Simulation summary

HSE06 + SOC gives the AlAsSb (31.25% Sb)/InGaAs (43.75% In) interface (substrate: InP(001)) a band offset CBM(In0.4375Ga0.5625As) − CBM(AlAs0.6875Sb0.3125) of -0.758 eV, a band offset VBM(AlAs0.6875Sb0.3125) − VBM(In0.4375Ga0.5625As) of -0.138 eV, a calculated Eg(AlAs0.6875Sb0.3125) of 1.52 eV and a calculated Eg(In0.4375Ga0.5625As) of 0.627 eV. r2SCAN+rVV10 gives orthorhombic MoO3(100) with a cubic GaN(110) overlayer a work of separation W_sep of 0.357 J/m2, a shortest distance across the interface of 2.01 Å and an interfacial dipole shift of -0.757 eV. r2SCAN+rVV10 with HSE06 band edges gives NbC(100)/1L GaS (remark: this method failed a lab check: a barrier's change between two contacts, against spectra) an n-type SBH of 0.312 eV and a p-type SBH of 2.96 eV. r2SCAN+rVV10 gives SiC(110) (F-43m) with a trigonal NiTe2(0001) overlayer (remark: this method failed a lab check: work of separation) a work of separation W_sep of 1.02 J/m2. r2SCAN+rVV10 gives tetragonal AgLaOS(001) with a tetragonal MnGa(001) overlayer a shortest distance across the interface of 2.67 Å. r2SCAN+rVV10 gives Td-MoTe2/1L ZrNCl an ideal work of separation (unrelaxed) of 0.250 J/m2, an interlayer distance of 3.20 Å, a work function Φ of the contact of 4.77 eV and a sheet-induced vacuum level shift of 0.0317 eV. r2SCAN+rVV10 predicts that P-3m1 SnS2(0001) on P-3m1 CaMg2N2(0001) has a work of separation W_sep of 0.719 J/m2, a shortest distance across the interface of 2.64 Å and an interfacial dipole shift of 1.63 eV. r²SCAN predicts that Sr in Al at 550 K has a grain-boundary segregation free energy ΔG_seg of -1.71 eV, a segregation energy at the most favorable site of -2.55 eV and an excess volume per solute atom of 25.8 Å3. r2SCAN+rVV10 predicts that hexagonal MoTe2(0001) with a tetragonal CdZnTe2(100) [zincblende (110)] overlayer, coincidence cell 2 has a work of separation W_sep of 0.228 J/m2, a shortest distance across the interface of 3.76 Å and an interfacial dipole shift of 0.0743 eV. r2SCAN+rVV10 gives cubic ZnS(110) with a cubic Mo3Si(110) overlayer (remark: this method failed a lab check: work of separation) a work of separation W_sep of 2.19 J/m2. r2SCAN+rVV10 with HSE06 band edges gives F-43m BeSe(110) on P21/c Ba2TiO4(10-1) a band offset VBM(BeSe) − VBM(Ba2TiO4) of 1.75 eV and a band offset CBM(BeSe) − CBM(Ba2TiO4) of -0.684 eV. r2SCAN+rVV10 with HSE06 band edges predicts that Pm-3n Nb3Ge(110) on F-43m TiNiSn(110) (remark: this method failed a lab check: a barrier's change between two metals on one substrate) has an n-type SBH of 0.101 eV and a p-type SBH of 0.494 eV. r2SCAN with hybrid band edges gives amorphous LaScO3 on 4H-SiC (remark: a learned potential made the glass) a hole injection barrier of 2.29 eV. r2SCAN+rVV10 gives cubic CdSe(110) with a hexagonal TaB2(10-12) overlayer, coincidence cell 3 (remark: this method failed a lab check: work of separation) a work of separation W_sep of 1.67 J/m2. r2SCAN+rVV10 gives tetragonal CuAl2(101) with an anti-ThCr2Si2-type Gd2BiO2(103) overlayer a work of separation W_sep of 1.42 J/m2, a shortest distance across the interface of 1.78 Å and a contact potential difference V_CPD of -0.782 eV. r2SCAN+rVV10 gives P42/mnm IrO2(100) on I-42m V3S(100), fit 2 a work of separation W_sep of 5.14 J/m2, a shortest distance across the interface of 1.82 Å and a contact potential difference V_CPD of 2.29 eV. r2SCAN+rVV10 predicts that tetragonal HgCdTe2(100) [zincblende (110)] with a face-centered cubic Pb(111) overlayer, coincidence cell 2 has a shortest distance across the interface of 2.93 Å and an interfacial dipole shift of -1.09 eV. r2SCAN+rVV10 with HSE06 band edges predicts that trigonal BaSb2O6(11-20) covered by Fe2P-type Pd2Si(11-21) (remark: this method failed a lab check: a barrier's change between two metals on one substrate) has an n-type SBH of 1.47 eV and a p-type SBH of 3.40 eV. r2SCAN+rVV10 gives rhombohedral MgPSe3(0001) with a hexagonal Co(0001) overlayer (remark: this method failed a lab check: work of separation) a work of separation W_sep of 1.17 J/m2. r2SCAN+rVV10 predicts that cubic Cs2GeF6(110) with a cubic TiN(100) overlayer has a shortest distance across the interface of 2.24 Å and an interfacial dipole shift of 0.677 eV. r2SCAN+rVV10 with HSE06 band edges predicts that the cubic SrTiO3(100)/cubic ScPtSb(100) interface, coincidence cell 2 has a band offset VBM(SrTiO3) − VBM(ScPtSb) of -3.56 eV and a band offset CBM(SrTiO3) − CBM(ScPtSb) of -1.00 eV. r2SCAN+rVV10 predicts that chalcopyrite AgGaTe2(103) with an orthorhombic CaSc2O4(100) overlayer has a work of separation W_sep of 0.688 J/m2, a shortest distance across the interface of 1.88 Å and an interfacial dipole shift of -1.78 eV. HSE06 with r2SCAN's spin-orbit shift predicts that 1L-MoSTe/1L-MoTeSe has a calculated Eg(MoTeSe) of 1.59 eV and a calculated Eg(MoSTe) of 1.49 eV. r2SCAN+U predicts that the La2ZnNiO6(0001) surface [#148] (spin-paired calculation) has a γ_surf of 1.47 J/m2.